First-principles data

Crystal	Space group	Case	Theory	Remark	Result
C28H20Br2HgN8O2	No. 2	H vacancy, 2i position, fractional coordinates 0.21, 0.16, 0.21	r²SCAN+rVV10 with HSE06 band edges	-	E_ZPL (electron capture, initial charge +1) 1.32 eV; reorganization energy for electron capture by the q = +1 defect 0.68 eV; luminescence band maximum for radiative capture of an electron by the defect with charge +1 0.63 eV; emission linewidth at room temperature for electron capture by the +1 charge state 0.48 eV
TlBiS2	R-3m	Tl on Bi's site	r²SCAN+rVV10 with HSE06 band edges	further charges may be stable	ZPL position for hole capture by a center of charge -1 0.49 eV; d_FC (hole capture, initial charge state -1) 0.43 eV; average phonon energy ⟨ħω⟩ for hole trapping at a defect of charge -1 18 meV; lower bound on the Huang–Rhys factor S for hole capture in charge state -1 24.3; classical energy barrier for hole capture by multiphonon emission at charge -1 0.00 eV
NaBS2O8	No. 13	Na vacancy	r²SCAN with HSE06 band edges	further charges may be stable	E_ZPL (electron capture, initial charge 0) 6.03 eV; reorganization energy for electron capture by the q = 0 defect 1.63 eV; average phonon energy for electron capture in charge state 0 98 meV; Huang–Rhys factor S (lower bound, electron capture, q = 0) 16.6; classical energy barrier to non-radiative electron capture by the defect in charge state 0 2.97 eV; luminescence band maximum for radiative capture of an electron by the defect with charge 0 4.40 eV
scandium vanadate	No. 63	vanadium vacancy	r²SCAN with HSE06 band edges	further charges may be stable	ZPL position for hole capture by a center of charge -1 2.56 eV; d_FC (hole capture, initial charge state -1) 1.47 eV; average phonon energy ⟨ħω⟩ for hole trapping at a defect of charge -1 42 meV; lower bound on the Huang–Rhys factor S for hole capture in charge state -1 35.0; classical energy barrier for hole capture by multiphonon emission at charge -1 0.20 eV; peak emission energy E_em for hole capture at charge -1 (if radiative) 1.09 eV